Ag3GeTe4 in I-42m, tetragonal
functional: r²SCAN+rVV10
bulk modulus: 49 GPa

Ni6Y3Si5 in Immm, orthorhombic
functional: r2SCAN
bulk modulus: 143 GPa